Calculated properties

We ran PBEsol on the hcp silver(0001) surface (7.1 Å film) and found that its surface energy per unit area is 1.0 J m⁻². In the lab, Ag (Fm-3m) shows a mean surface energy of 1.14 J/m².